{"formula": "bare (100) face of W", "case": "one impact of a neutral 15 eV He atom, incident along the normal, on a line that passes 1.36 Å from W at the top and 1.23 Å from W 1.5 Å below the top, slab at 0 K, at the moment of the greatest force on the projectile", "xc": "r²SCAN+rVV10 on r²SCAN geometries", "remark": "not checked against measurements; one trajectory, not a mean", "E_pot relative to the resting slab plus the isolated projectile [eV]": 11.36}